Simulation summary

SevenNet-l3i5 (machine-learned potential) predicts that KAlZr2O6 in Amm2 has a bulk modulus of 64 GPa.

PW91 gives hexagonal Mg₂Ni (-3% uniaxial strain parallel to [0001]) a density of states within about 0.4 eV of the Fermi level of 0.433 states/eV per atom.